Calculated properties

LAK on r2SCAN geometries run on amorphous indium gallium zinc oxide with an atomic ratio of In:Ga:Zn = 4:2:3, Zn atom (bonded to 5 O; 3.81 Å from the defect) at interstitial H (charge -1; as a hydroxyl; nearest metals In at 2.3 Å, In at 2.5 Å, Zn at 2.5 Å, In at 2.6 Å and In at 2.8 Å) (remark: such values missed their lab check; a learned potential made the glass; metals trap two of the electrons, and in HSE06 such forms are almost never as stable as charge +1) finished: zinc-67 quadrupolar coupling C_Q = -16.0 MHz
LAK on r2SCAN geometries run on InGaZnO4 in the amorphous phase, Zn atom (bonded to 3 O and 1 H; to 4 O without the defect; 1.86 Å from the defect) at an O vacancy holding one H (charge +1; as H on metal; the missing O was bonded to 1 In, 1 Ga and 1 Zn; nearest metals Ga at 2.0 Å, Zn at 2.0 Å, In at 2.5 Å, Zn at 3.2 Å and In at 3.4 Å) (remark: such values missed their lab check; a learned potential made the glass) finished: zinc-67 quadrupolar coupling C_Q = -25.4 MHz
r²SCAN run on Ga-Zn-O in the amorphous phase (Ga:Zn at. ratio 1:5), Zn atom (bonded to 4 O; 3.52 Å from the defect) at an O vacancy holding one H (charge -1; as H on metal; the missing O was bonded to 1 Ga and 3 Zn; nearest metals Zn at 1.4 Å, Zn at 1.9 Å, Zn at 2.0 Å, Ga at 2.3 Å and Zn at 3.3 Å) (remark: such values missed their lab check; a learned potential made the glass; it may ionize in a larger cell; metals trap two of the electrons, and in HSE06 such forms are almost never as stable as charge +1) finished: zinc-67 quadrupolar coupling C_Q = 11.9 MHz, EFG tensor asymmetry = 0.74
LAK on r2SCAN geometries run on amorphous indium gallium zinc oxide with an atomic ratio of In:Ga:Zn = 3:1:2, Zn atom (bonded to 4 O at 1.90 to 2.00 Å), undefected host, quenched structure no. 7 (remark: such values missed their lab check; a learned potential made the glass) finished: zinc-67 quadrupolar coupling C_Q = 16.5 MHz